Calculated properties

1. BiInO3 in Pnma, (010) surface, ending in half a plane of BiO over O: r2SCAN meta-GGA surface energy γ 0.9 J/m^2
2. (301)-oriented tetragonal MnIr8 surface in I4/mmm, top layer MnIr8, then MnIr8: r2SCAN meta-GGA surface energy γ 2.4 J/m^2
3. (10-1)-oriented monoclinic Pb6Se5 surface in C2/m, top layer Pb6Se5, then Pb6Se5: r²SCAN+rVV10 surface energy γ 0.3 J/m^2
4. KTe3O6F in R-3, (01-12) surface, ending in Te over O: r2SCAN meta-GGA surface energy γ 0.4 J/m^2
5. (100)-oriented orthorhombic RuIrO4 surface in Cmmm, top layer O, then RuIrO2: r2SCAN meta-GGA surface energy γ 1.6 J/m^2
6. (001)-oriented monoclinic Ca2Pt2Al surface in C2/c, top layer half a plane of Al, then Ca: r2SCAN meta-GGA surface energy γ 1.2 J/m^2
7. Y3Au2In in P4/mmm, (103) surface, ending in Y over YAu2In: r2SCAN meta-GGA surface energy γ 1.0 J/m^2
8. (101)-oriented tetragonal Ta4Nb5In surface in P4/mmm, top layer TaNb, then TaNb and NbIn: r2SCAN meta-GGA surface energy γ 2.4 J/m^2
9. (10-10)-oriented hexagonal NaY3SiS7 surface in P6_3, top layer half a plane of Na, then S: r2SCAN meta-GGA surface energy γ 0.6 J/m^2
10. (101)-oriented tetragonal LuFe2Si2 surface in I4/mmm, top layer half a plane of Lu, then Fe: r2SCAN meta-GGA surface energy γ 2.1 J/m^2
11. (111)-oriented cubic HfRh surface in Pm-3m, top layer half a plane of Hf, then Rh: r2SCAN meta-GGA surface energy γ 1.8 J/m^2
12. (01-12)-oriented rhombohedral LuNb6Cl18 surface in R-3, top layer 2 Cl, then Cl: r²SCAN+rVV10 surface energy γ 0.3 J/m^2
13. YbGa2Al2 in I4/mmm, (101) surface, ending in half a plane of Yb over Al: r2SCAN meta-GGA surface energy γ 1.0 J/m^2
14. (100)-oriented cubic Ce3Ga surface in Pm-3m, top layer half a plane of Ce, then CeGa: r2SCAN meta-GGA surface energy γ 1.1 J/m^2
15. (001)-oriented tetragonal AgHg2InTe4 surface in I-42m, top layer half a plane of Hg, then 2 Te: r²SCAN+rVV10 surface energy γ 0.2 J/m^2
16. (110)-oriented cubic Sr2Rh surface in Fm-3m, top layer Sr2Rh, then Sr2Rh: r2SCAN meta-GGA surface energy γ 0.6 J/m^2